formula	system	functional	remark	oxygen-17 quadrupolar coupling C_Q [MHz]	asymmetry η_Q of the quadrupole coupling tensor
amorphous InGaZnO4 generated with a cooling rate of 270 K/ps	O atom (bonded to 2 In and 2 Ga at 1.92 to 2.38 Å), pristine structure from quench run 5	r²SCAN	such values missed their lab check; a learned potential made the glass	-2.37	0.48